Calculated properties

Task: estimate the r2SCAN+rVV10 result for the band of the Ge-H stretch of GeH bonded to Ge and two Si (one mode per cell) at the reacting site after the step SiH2Cl2(g) → SiHCl2* + H* (at the two atoms of one dimer (bare Ge and bare Ge)) on clean Si(001)-2×1 (2.4 nm² cell) (remark: the product may have lower forms).
Answer: mean internuclear distance r of the bonds taking part in the stretch 1.537 Å and Cartesian force constant of the bonded pair projected onto the bond axis 15.3 eV/Å²